With r²SCAN+rVV10, we obtain for PbCaSr2S4 in P2/m, No. 10 a distance between the nearest calcium and sulfur atoms of 2.90 Å, a distance between the nearest strontium and sulfur atoms of 2.95 Å and a distance between the nearest lead and sulfur atoms of 2.97 Å.
With DFT-r2SCAN, we obtain for ScCu4Zn2Al in R-3m a heat of formation of -0.18 eV/atom.